Calculated properties

Compound, Symmetry, Method, Remark, Formation energy [eV/atom], expt.
La2RuSi, R3m, r2SCAN+SOC, doubtful: it includes the strain energy of another functional's geometry, -0.57, -
AgCu4Ni2Pt, Pmm2, SevenNet-l3i5 (machine-learned potential), -, 0.03, -
AlKTe2, C2/c, HSE06, -, -0.92, -
Ag2S2SeSn, Cmc21, TM, doubtful: it includes the strain energy of another functional's geometry, -0.18, -
Ga2Mg3Pd3, Cmcm, GGA-PBEsol, -, -0.57, -
Fe9TiVW, R3m, r²SCAN, doubtful: it includes the strain energy of another functional's geometry, 0.25, -
sellaite (magnesium fluoride), -, HSE06, -, -3.69, formation enthalpy -1123.4 kJ/mol (298 K)
CGe3Si2, Cm, GGA-PBEsol, -, 0.26, -
Sn4Ti6Zr, R-3m, GGA-PBEsol, -, -0.47, -
Au2AgSn4, R-3m, GGA-PBEsol, -, -0.14, -
HfZrMoO6, Cm, GGA-PBEsol, -, -2.95, -
CaIn2, P63/mmc, GGA-PBEsol, -, -0.49, -
CrRu4Ti3, P4/mmm, PET-OMat-S (machine-learned potential), -, -0.50, -
AgBiIn, Immm, HSE06, doubtful: it includes the strain energy of another functional's geometry, 0.05, -
ScZr2Co, Pnma, HSE06, doubtful: it includes the strain energy of another functional's geometry, -0.05, -
Au2Ga2ScY, P-3m1, optB86b-vdW, doubtful: it includes the strain energy of another functional's geometry, -0.81, -